Simulation summary

DFT (r2SCAN) predicts that platinum(II) bromide (PtBr2) in Pnnm, #58 has a magnetization M of 0.0 μB/atom. r2SCAN+rVV10 predicts that orthorhombic lithium magnesium nitride has a magnetization M of 0.0 μB/atom. DFT (r2SCAN) predicts that krutaite (copper diselenide) has a magnetization M of 0.0 μB/atom. DFT (r2SCAN) gives potassium tetrachloroiodate (KICl4) in I4/mcm, #140 a magnetization M of 0.0 μB/atom. DFT (r2SCAN) gives Hg2TaHf2Ca in P4/mmm, #123 a magnetization M of 0.0 μB/atom. r2SCAN+rVV10 predicts that sodium germanate (Na2GeO3) in Cmc21, #36 has a magnetization M of 0.0 μB/atom. optB86b-vdW predicts that BN in R-3m has a magnetization M of 0.0 μB/atom. hybrid DFT (HSE06) predicts that NbLaBa2O6 in C2/m, #12 has a magnetization M of 0.0 μB/atom. r2SCAN+rVV10 predicts that Cu3HoS3 in R-3, #148 (remark: 4f moments left out) has a magnetization M of 0.0 μB/atom. rev-vdW-DF2 gives Cd2NaKP2 in Pmma, #51 a magnetization M of 0.0 μB/atom. DFT (r2SCAN) predicts that Pb7Ir3 in Im-3m, #229 has a magnetization M of 0.0 μB/atom. DFT (PBEsol) predicts that ZnPtLu in Pnma, #62 has a magnetization M of 0.0 μB/atom. r2SCAN+D4 predicts that H4F5Cl in I4, #79 has a magnetization M of 0.0 μB/atom. DFT (r2SCAN) gives AgP8I in P-1 a magnetization M of 0.0 μB/atom. hybrid DFT (HSE06) predicts that rubidium hydride (RbH) in P63/mmc, #194 has a magnetization M of 0.0 μB/atom. DFT-LDA predicts that MgCa2N in R-3m, #166 has a magnetization M of 0.0 μB/atom. DFT (r2SCAN) predicts that SnCu8 in I4/mmm, #139 has a magnetization M of 0.0 μB/atom. DFT (r2SCAN) predicts that Ni2Dy2As in P63/mmc, #194 (remark: 4f moments left out; the magnetic order is undecided) has a magnetization M of 0.1 μB/atom. r2SCAN+rVV10 predicts that AgLaSb2 in Imm2, #44 has a magnetization M of 0.0 μB/atom. DFT (r2SCAN) predicts that CuSi2P3 in Cc, #9 has a magnetization M of 0.0 μB/atom. DFT (PBEsol) gives ScCoCuAl5 in I4mm a magnetization M of 0.0 μB/atom. r2SCAN+rVV10 gives HgSrCl4 in I41/a, #88 a magnetization M of 0.0 μB/atom. r2SCAN+U gives AlNiF6 in R-3, #148 a magnetization M of 0.0 μB/atom. DFT (r2SCAN) predicts that LuMgPdPt in F-43m has a magnetization M of 0.0 μB/atom.